Calculated properties

With LAK on r²SCAN geometries, we obtain for an In atom (bonded to 5 O; 4.00 Å from the defect) at an O vacancy (charge 0; the missing O was bonded to 2 In and 2 Zn; nearest metals Zn at 1.5 Å, In at 1.9 Å, In at 2.3 Å, Zn at 2.3 Å and Zn at 3.5 Å) in amorphous In-Ga-Zn oxide (In:Ga:Zn = 3:1:1) (remark: such values missed their lab check, which had only other elements; a learned potential made the glass; it may ionize in a larger cell) a ¹¹⁵In quadrupolar coupling constant C_Q of 188 MHz. Calculations on the band of the up-and-down vibration of H bonded to three Rh (one mode per cell) at the reacting site before the step Me* + H* → CH4 (earlier: CH4 dissociates at a bond to H) on bare Rh(111) surface (cell area 1.0 nm²) with rev-vdW-DF2 (remark: not checked against measurements) yield a surface-normal component of the infrared intensity per cell of 0.0 km/mol. With r²SCAN, we obtain for P_i migration in tungsten silicide WSi2 (I4/mmm, no. 139) (kick-out of Si by P, highest saddle point for diffusion along [001], P coordinated by 2 Si and 2 W) a partial charge on phosphorus from Bader analysis of -1.35 e and a P Bader volume of 14.8 Å^3. With rev-vdW-DF2, we obtain for the reaction Ru(cymene)(chd)* → Ru(cyclo[C(C(CH3)2)CHCHC(CH3)CHCH])(chd)* + H* on Ru(0001) precovered with 7.5 O per nm² (1.59 nm² cell, chd: 1,3-cyclohexadiene, cymene: p-cymene) (remark: this method missed its lab check on clean surfaces' barriers; any barrier to entering the layer is left out) an E_TS relative to the gas-phase reactant of -0.57 eV. Calculations on a gain peak (mostly the bend of OH bonded to two Al and Hf) in the infrared difference spectrum (after less before, reacting groups only, field normal to the surface, 20 cm-1 line width) of the step O-H* + HfBr4 → O-HfBr3* + HBr on hydroxylated α-Al2O3(0001) with a bridging OH density of 15.3 nm⁻² (cell area 1.4 nm²) with r²SCAN+rVV10 (remark: not checked against measurements; the product may have lower forms) yield a ΔI_IR gained per cell (equal-height single line) of 110 km/mol. Calculations on the band of the bend of IrH bonded to 9 Ir (the higher in wavenumber of 2 such; one mode per cell) at the reacting site after the step H2 → H* + H* (H2 dissociates at a bond to H) on bare Ir(111) surface (cell area 1.0 nm²) with PBEsol (remark: such values missed their lab check in r2SCAN+rVV10; the product may have lower forms) yield a harmonic normal-mode frequency of 421 1/cm. With HSE06, we obtain for W on Hf's site next to interstitial O in monoclinic HfO2 (P21/c) (charge +1, spin 1/2, about C1 symmetry, nucleus: O with 3 Hf at 2.03 to 2.17 Å, 2.58 Å from the atom with the most spin) (remark: this charge is never the stable one) a ¹⁷O isotropic hyperfine coupling constant of -6.69 MHz, an anisotropic ¹⁷O hyperfine coupling constant b (A∥ = a + 2b) of -4.81 MHz, a spin density integrated over the atom's Voronoi cell of 0.026 electrons, a spin-up minus spin-down s occupation in the atom's PAW sphere of 0.001 electrons and an integrated p spin density inside the atomic PAW sphere of 0.023 electrons. With PBEsol ΔSCF on r²SCAN+rVV10 geometries, we obtain for a Sn atom (bonded to 2 Cl, and to Si of the surface) of intact adsorbed SnCl4 on uncovered (111) face of CoSi2 with a terminal silicon–cobalt–silicon trilayer (adsorbed at a surface density of 0.91 × 10¹⁴ per cm²) (remark: not checked against measurements; partly dissociated, with a bond stretched by over 18%; at best metastable, as a reacted form is lower) a work-function-corrected Sn 3d5/2 binding energy shift vs. Sn with 4 bonded Cl neighbours in SnCl4 vapour (Φ of the adsorbate-free surface added) of -3.47 eV. With HSE06-D3//r²SCAN+rVV10, we obtain for O3 adsorbed on a free monolayer of MoSe2 (coverage 0.66 per nm², intact) (remark: not checked against measurements; the gap nearly closes, so it's sensitive to the cell and method) an E_ads (negative for stable adsorption) of -0.20 eV. Calculations on the Na_Sr–Na_Sr pair in tetragonal SrTiO3 (I4/mcm, no. 140) (charge -1, spin 1/2, about C1 symmetry, nucleus: Sr with 12 O at 2.63 to 2.92 Å, 2.92 Å from the atom with the most spin) with PBEsol on HSE06 geometries (remark: this charge is never the stable one; some of the distortion may be the host's own) yield an electric quadrupole coupling constant of strontium-87 of 8.48 MHz and a spin density integrated over the atom's Voronoi cell of -0.002 electrons. With r²SCAN on r²SCAN+rVV10 geometries, we obtain for the reaction Al-O + NH3 → Al-NH2 + H-O of one molecule with one Al-O bond in a-Al3O3N (one representative bond, length 1.86 Å, reacting Al center with 5 O and 1 N neighbors, departing O with 3 Al at 129° and 140° relative to the bond) (remark: barely checked against measurements; a learned potential made the glass; other bonds change too; probably about 0.2 eV too low, to judge by coupled cluster on molecules; the search is unsure in glasses with a metal) a ΔE‡ relative to the molecule's lowest minimum beside the bond of 1.20 eV. With dielectric-dependent r²SCAN hybrid on r²SCAN geometries, we obtain for gallium on the silicon site at the undissociated 60° dislocation in Si (Fd-3m, no. 227) (Burgers vector 1/2⟨110⟩, line along ⟨110⟩, glide plane (111), core structure: glide set, with a 5/7 ring and its core atoms paired along the line, one defect per 15.4 Å of line) (remark: the same calculation in r2SCAN missed its lab check) a segregation energy to the dislocation for charge state -1, sign chosen so that positive means attraction of 0.63 eV. Calculations on an unsupported (100) nanosheet comprising 6 cationic layers of c-ZrO2 (Fm-3m) (H2O adsorbed on both faces, 2 per 26 Å² on each) with r²SCAN+rVV10 (remark: not checked against measurements; the film left that phase as it relaxed, and what it became depends on the search; sensitive to the arrangement of H; the k-mesh can miss a band edge) yield an ionization potential (IP) at the face with the higher vacuum level of 5.93 eV, an ionization potential (IP) at the face with the lower vacuum level of 5.89 eV, an electron affinity (EA) at the higher-vacuum-level face of 1.43 eV, an electron affinity of the surface with the lower vacuum level of 1.39 eV and a calculated E_g (counting any surface states) of 4.50 eV. With r²SCAN ΔSCF on r²SCAN+rVV10 geometries, we obtain for a surface Ti atom (bonded to 5 O, and to F of the adsorbate; 1.6 Å below the adsorbate-free surface's top heavy atom; one of 2 alike) beside reacted XeF2 (split into Xe (with no bond to the surface) and 2 × F (on Ti)) on OH-terminated anatase TiO2(001) (4.7 terminal OH nm⁻²) (adsorbed at a surface density of 0.78 × 10¹⁴ per cm²) (remark: its lab check passed, but had no case like this; the real surface's full reconstruction is left out; other products may be lower; less sure for a transition metal in a compound) a ΔE_B(Ti 2p3/2) relative to the substrate line of 0.01 eV, a Ti 2p3/2 XPS shift due to initial-state effects, measured from the substrate's own peak of -0.35 eV and a final-state (screening) contribution to the Ti 2p3/2 binding energy shift from the substrate line of 0.36 eV. Calculations on an ordered monolayer of the sulfonic acid C10H5F17O3S (R-SO3H → RSO3* + ½ H2, R = 1H,1H,2H,2H-perfluorodecyl) on pristine Ta(110) (molecules packed at 2.61 per nm², 1 to a cell) with BEEF-vdW on rev-vdW-DF2 geometries (remark: not checked against measurements) yield an energy change per molecule on reaction of the gas with the uncoated surface (negative if energy is released) of -3.05 eV and a bare-substrate work function of 5.01 eV. Calculations on the gas-phase dissociative electron attachment e⁻ + Sc(NH2)(OEt)2 → Sc(OEt)2⁻ + NH2 with CCSD(T)//ωB97X-D3(BJ) (remark: not checked against measurements) yield a thermochemical threshold at 0 K of 3.46 eV. With B3LYP-D4/C-PCM, we obtain for the first intermediate in the aqueous oxidation of the In-As bond of In(OH)2(H2O)-AsH2 (a cluster model of InAs) by Cl2 (3 further explicit waters, etchant at 1 mol/L, multistep oxidation; at this point: with the bond whole and a new group other than water on the metal after the oxidant has split) a r(In–As_leaving) of 3.066 angstrom, an internuclear separation R(In–Cl) of the new bond of 2.497 angstrom and an angle θ between the newly formed bond and the bond to the leaving group (LG) of 89 °. With r²SCAN, we obtain for Zr substituting for Al at the Σ5 (210)[001] symmetric tilt grain boundary in CsCl-type NiAl (one Zr atom per 0.37 nm² of GB area, tension normal to the GB at 0 K, lateral lattice parameters fixed, 88-site bicrystal, minimum width 5.7 Å, GB spacing 14 Å) (remark: not checked against measurements; too small to tell from the scatter between runs) a relative difference in ideal tensile strength (segregated minus clean boundary) of -0.8 %. With binary-encounter-Bethe (BEB) theory on G0W0 levels//ωB97X-D3(BJ), we obtain for gaseous GeMe3(OMe) (name: methoxytrimethylgermane) (remark: not checked against measurements) a k_iz (Maxwellian, T_e = 2 eV) of 3.4e-16 m³/s, a k_iz (Maxwellian, T_e = 3 eV) of 3.1e-15 m³/s, a k_iz (Maxwellian, T_e = 5 eV) of 2.2e-14 m³/s and a k_iz (Maxwellian, T_e = 10 eV) of 1.2e-13 m³/s. With HSE06 on r²SCAN geometries, we obtain for an O atom (bonded to 4 Zn; 3.21 Å from the defect) at an O vacancy holding one H (charge -1; as H on metal; the missing O was bonded to 2 Ga and 1 Zn; nearest metals Ga at 1.6 Å, Zn at 2.0 Å, Ga at 2.9 Å, Zn at 3.0 Å and Zn at 3.3 Å) in amorphous Ga-Zn-O with Ga:Zn = 1:5 (remark: such values missed their lab check; a learned potential made the glass; metals trap two of the electrons, and in HSE06 such forms are almost never as stable as charge +1) a C_Q(¹⁷O) of -2.50 MHz. With r²SCAN+rVV10, we obtain for a gain peak (mostly the scissor of PH2 bonded to Si) in the infrared difference spectrum (after less before, reacting groups only, field normal to the surface, 20 cm-1 line width) of the step PH3(g) → PH2* + H* (at the two atoms of one dimer (bare Si and bare Si)) on clean 2×1-reconstructed Si0.75Ge0.25(001) surface (cell area 2.4 nm²) (remark: not checked against measurements; the product may have lower forms) a ΔI_IR gained per cell (equal-height single line) of 2.5 km/mol. Calculations on GaAs (F-43m) at 6.25% Ca occupancy of the Ga site (1.4×10²¹ Ca atoms per cm³) (periodically repeated neutral dopants, lattice constants fixed at the undoped r2SCAN values, no SOC) with HSE06 on r²SCAN geometries (remark: not checked against measurements; the mass is rough, as the band is strongly mixed) yield a doped-to-undoped band velocity ratio at the Fermi surface, corrected for supercell band folding of 0.67. Calculations on an In atom (bonded to 4 O; to 5 O without the defect; 3.26 Å from the defect) at interstitial H (charge -1; as a hydroxyl; nearest metals In at 2.7 Å, In at 2.7 Å, In at 2.9 Å, In at 3.3 Å and In at 3.3 Å) in amorphous In-Zn-O with In:Zn = 5:1 with r²SCAN (remark: not checked against measurements; a learned potential made the glass; metals trap two of the electrons, and in HSE06 such forms are almost never as stable as charge +1; includes a lasting rearrangement of the glass; without the cell's charged background, about 0.2 eV higher per unit of positive charge; with the core hole its sign may differ) yield an initial-state In 1s core-level binding energy shift relative to the In average in the defect-free film of 0.31 eV and an initial-state contribution to the In 1s binding energy shift, referenced to the same atom with no defect present of 0.66 eV. With rev-vdW-DF2, we obtain for the MoO(OH)Cl2* + H* -> MoOCl2* + H2O* step on the Si-terminated Mo5Si3(110) slab (remark: this method missed its lab check; a bond is so stretched that an adsorbate may be little more than its pieces; close to its periodic image, so may depend on the cell's size; the barrier may be far too high, as the path may not begin at the reactant's lowest pose; only an estimate, as no saddle converged) an activation barrier with respect to the separately adsorbed reactants of 1.92 eV. Calculations on an ordered monolayer of the alcohol C4H10O (R-OH → RO* + ½ H2, R = butyl) on pristine Cu(100) (molecules packed at 3.94 per nm², 1 to a cell) with BEEF-vdW on rev-vdW-DF2 geometries (remark: not checked against measurements) yield an energy change per molecule on reaction of the gas with the uncoated surface (negative if energy is released) of -0.30 eV and a bare-substrate work function of 4.73 eV. Calculations on vacant Ga site near the interface of pseudomorphic Al0.25Ga0.75N on GaN(0001) (1.6 Å into the GaN from interface 2, the N face, (000-1), of GaN against Al0.25Ga0.75N, at a site bonded to 4 N, Fermi level at the VBM of GaN, against α-Ga) with HISS (remark: one site in one model; a hybrid's energy for a metal is a doubtful reference; not checked against measurements) yield an E_f (q = 0) of 8.17 eV, an E_f (q = -1) of 9.74 eV, an E_f (q = -2) of 12.00 eV and an E_f (q = -3) of 14.69 eV. With r²SCAN+rVV10, we obtain for an adsorbed Ni monomer on TiN(111) precovered with one monolayer of F in the positions of the next N atoms (no reaction with the surface) (remark: this method missed its lab check; rests on an intact structure that is metastable against reacting with the surface; an idealized termination) an adatom adsorption energy vs. free atom, sign chosen so that positive means bound of 1.22 eV. With HSE06 on r²SCAN+rVV10 geometries, we obtain for vacancy-compensated Nd-doped Pca2₁ HfO2, Nd on 6.25% of cation sites and vacancies on 1.56% of O sites (film orientation (001), biaxial strain 0%, one Hf30Nd2O63 SQS, switching path: uniform, polar ↔ spacer layer swap) (remark: not checked against measurements) an energy barrier to polarisation reversal, ΔE_b of 41.0 meV per formula unit. Calculations on C2H6 adsorbed on fluorinated bixbyite In2O3(111) with 3.4 bridging F per nm² (molecularly adsorbed at 0.56 per nm²) with r²SCAN+rVV10 yield a distortion energy of the surface on adsorption of 0.01 eV, an E_def(adsorbate) of 0.02 eV, a ΔE_int of the deformed adsorbate and slab of -0.48 eV and a nonlocal correlation contribution to the adsorption energy (dispersion) of -0.23 eV. Calculations on an O atom (bonded to 1 In and 2 Ga; 3.87 Å from the defect) at an O vacancy holding one H (charge -1; as H on metal; the missing O was bonded to 3 In and 1 Zn; nearest metals Zn at 2.1 Å, In at 2.3 Å, In at 2.5 Å, In at 2.5 Å and In at 2.8 Å) in amorphous InGaZnO4 of low density (5.53 g/cm³) with r²SCAN (remark: not checked against measurements; a learned potential made the glass; it may ionize in a larger cell; metals trap two of the electrons, and in HSE06 such forms are almost never as stable as charge +1; without the cell's charged background, about 0.2 eV higher per unit of positive charge; with the core hole its sign may differ) yield an initial-state O 1s core-level binding energy shift relative to the O average in the defect-free film of 0.37 eV and an initial-state contribution to the O 1s binding energy shift, referenced to the same atom with no defect present of -0.38 eV. With DLPNO-CCSD(T)/CBS//B3LYP-D4 plus ωB97M-V/SMD solvation, we obtain for the wet-etch step in which F⁻(aq) cleaves the B-O bond of B(OH)2-OSi(OH)3 (model cluster for borosilicate glass) (A-type (associative) path, +1 explicit H2O, 1 M etchant) (remark: this method missed its lab check; with so few waters the separated reactants lie too high, so the etchant seems too reactive) a ΔG(separated reactants → reactant complex) at 25 °C of -31.2 kJ/mol, a free energy of the B–F bond-forming transition state TS1 relative to the isolated reactants at 25 °C of 4.9 kJ/mol, a Gibbs free energy change for forming the intermediate adduct from the separated reactants at 25 °C of -37.5 kJ/mol, a G(TS2) − G(separated reactants) for the B–O bond-breaking step at 25 °C of 41.3 kJ/mol and a free energy of the product complex with respect to the isolated reactants at 25 °C of -32.1 kJ/mol. Calculations on the reaction Zr(cyclo[CCHCHCHCH])CpCl2* → ZrCpCl2* + cyclo[CCHCHCHCH]* on Si-terminated ZrSi2(021) (axes c < a < b) with r²SCAN+rVV10//rev-vdW-DF2 (remark: the same calculation in rev-vdW-DF2 missed its lab check; the saddle has no imaginary mode on a rigid slab; the barrier may be too low, as DFT didn't follow the whole path; DFT didn't follow the whole path) yield an activation energy (E_a) relative to the adsorbed reactant state of 1.60 eV.